the gas-phase dissociative ionization e⁻ + WOI → WO + I⁺ + 2 e⁻ | PBE0-D3(BJ)//ωB97X-D3(BJ) (remark: not checked against measurements; includes a large, rough spin-orbit shift; a ground state's spin is unsure) | thermochemical threshold at 0 K: 13.72 eV
N(CH3)3 on Rh(111) | rev-vdW-DF2 | smallest bond length between N of the adsorbate and Rh of the surface: 2.23 angstrom | internal C-N bond length of the adsorbate: 1.48 angstrom